Calculated properties

PBEsol run on In2Ga2TeS3 [Fmm2] finished: V/N = 24.1 Å3/atom
SevenNet-l3i5 (machine-learned potential) run on Al2Ti2GeO9 [C2/m] finished: formation enthalpy = -2.53 eV per atom
PBEsol run on ScGaAlN3 [P63mc], point defect P_N (next to 3 Al and 1 Sc), 1 out of 18 finished: ΔE_sub = 1.74 eV
r²SCAN+SOC run on Zr3Pd5 [P4/mmm], point defect Cd_Pd (site 2 of 3), 1 out of 20 finished: N(E) within ~0.4 eV of E_F = 0.571 states/eV per atom
r²SCAN+rVV10 run on PdRhAg [P2/m] finished: N(E) within ~0.4 eV of E_F = 1.213 states/eV per atom
PBEsol run on YScTi2O7 [C2], point defect N_O (site 3 of 4), 4.76% N doping finished: calculated max. energy gap near E_F = 2.417 eV, calculated energy separation between the highest filled and lowest empty states = 0.366 eV
v2-sregTM run on MnPd14Ga [P4/mmm], Zn substituting for Pd (site 2 of 5), 1 in 28 (remark: doubtful) finished: total spin magnetic moment of the cell = 11.76 Bohr magnetons
r2SCAN run on BaNiO2 [Cmcm], point defect Au_Ni, 1 out of 8 finished: ΔE_sub = 3.01 eV
HSE06 run on bixbyite In2O3 [Ia-3], Be substituting for In (site 2 of 2), 1 in 16 finished: calculated energy separation between the highest filled and lowest empty states = 1.774 eV, total spin magnetic moment of the cell = 1 Bohr magnetons, maximum atom-resolved spin moment = 0.787 Bohr magnetons
HSE03 run on CoPd3Ni4 [C2/m], point defect Fe_Co, 1 out of 4 finished: maximum atom-resolved spin moment = 3.524 Bohr magnetons
PBEsol run on ScBiO3 (0 0 1) surface [P21/c], thickness t = 3.8 Å finished: calculated minimum direct band gap = 4.036 eV
r²SCAN+D3(BJ) run on 2H-MoSe2, point defect Y_Mo, 1 out of 8 finished: ΔE_sub = 0.34 eV
HSE06 run on AgAuCdO4 [P-1] finished: V/N = 12.6 Å3/atom
PET-OMat-S (machine-learned potential) run on HfZr5RuS [P1] finished: V/N = 21.1 Å3/atom
WC run on cubic Ti3Sb, point defect Ga_Sb, 25% Ga doping finished: N(E) within ~0.4 eV of E_F = 1.500 states/eV per atom
r²SCAN+rVV10 run on CuAlSnSe4 [Imma], neutral Cu interstitial, 28-atom cell, from the pure elements finished: defect formation energy = 0.59 eV
AM05 run on chalcopyrite ZnSnAs2, point defect Se_Zn, 1 out of 10 (remark: doubtful: it includes the strain energy of another functional's geometry) finished: ΔE_sub = 1.97 eV
r²SCAN+rVV10 run on Nb2MoSe2Te4 [P3m1], point defect S_Se (site 1 of 2), 1 out of 8 (remark: doubtful: the cells may differ in a second way, such as a distortion that only some of them made, so their differences needn't come from the stated change) finished: ΔE_sub = -0.21 eV
r2SCAN run on V2MoRu3 [P4/mmm], point defect Va_Ru^0 (14-fold site), 24-atom supercell finished: N(E) within ~0.4 eV of E_F = 0.898 states/eV per atom
TM run on Ta2Mo4B3C [Amm2] finished: formation enthalpy = -0.34 eV per atom
HSE06 run on HfPd2P2 [P-3m1], (11-20) surface, 5.8 Å film finished: work function Φ = 4.78 eV
HSE06 run on Ag2HgGeS2Se2 (1 1 0) surface [Fmm2], thickness t = 8.6 Å finished: ionization potential = 6.31 eV
r2SCAN run on LiNaPb2Cl6 [R3] finished: formation enthalpy = -1.64 eV per atom
r2SCAN run on YbNi4P2 (0 0 1) surface [P42/mnm], thickness t = 7.1 Å finished: work function Φ = 4.17 eV